Formula, Symmetry, Method, Computed band gap [eV]
ZnBe₃O₄, #121, HISS, 7.51